- rearranged form of fluorinated β-Ga2O3(010), with terminal F and bridging F, recoil ejection of GaF from the surface, Ga at z_top − 1.57 Å (z_top = highest atom), GaF kicked as one unit along the outward normal with its shared ligands, bonded to the surface via 2 Ga-O, 3 Ga-F and 1 F-Ga, A = 1.37 nm², T = 0 K: r²SCAN average QTAIM charge of the F atoms directly bonded to it before the impulse -0.74 e, average QTAIM charge of the Ga atoms directly bonded to it before the impulse 2.04 e, average QTAIM charge of the O atoms directly bonded to it before the impulse -1.31 e